Within PBEsol+D3, the monoclinic ordered AlAs0.6Sb0.4(010) surface [Cm, monoclinic] (8.3 Å film) (remark: doubtful: it includes the strain energy of another functional's geometry) is found to have a surface energy of 0.81 J/m2. tetragonal intermetallic Zr3Fe [P4/mmm, tetragonal] was studied in PBEsol, where its density of states within about 0.4 eV of the Fermi level equals 1.122 states/eV per atom, its spin polarisation near the Fermi level equals 0.81 % and its largest spin moment on one atom equals 0.724 μB. Within PBEsol, the orthorhombic intermetallic CrRu2(100) surface [Pnma, orthorhombic] (7.7 Å film) is found to have a density of states within about 0.2 eV of the Fermi level of 1.167 states/eV per atom. triclinic MgGaAlS3Se [P1, triclinic] was studied in HSE06, where its computed band gap equals 3.83 eV. Within PBEsol, a neutral Ge_Si center (next to 4 Ge) in monoclinic ordered Ge0.6Si0.4 [C2/c, monoclinic] (50-atom cell) is found to have a computed widest gap near the Fermi level of 0.335 eV and a computed gap between filled and empty levels of 0.335 eV. In the lab, Ge0.6Si0.4 (alloy, amorphous) shows an optical gap of 1.41 eV (film, hydrogenated alloy). the hexagonal intermetallic ZrCuAl(11-20) surface [P-6m2, hexagonal] (8.4 Å film) was studied in r2SCAN, where its mean distance to the nearest neighbour equals 2.564 Å, its distance between the film's outermost nuclei equals 6.669 Å and its shortest distance between two atoms equals 2.400 Å. A neutral V_Te center (site 2 of 4) in orthorhombic titanium molybdenum telluride TiMo3Te8 [Pmm2, orthorhombic] (24-atom cell) was studied in LDA, where its density of states within about 0.4 eV of the Fermi level equals 0.610 states/eV per atom. the orthorhombic CoNiGeSi(110) surface [Pmm2, orthorhombic] (6.7 Å film) was studied in PET-OMat-S (machine-learned potential) (remark: doubtful), where its surface energy equals 0.97 J/m2.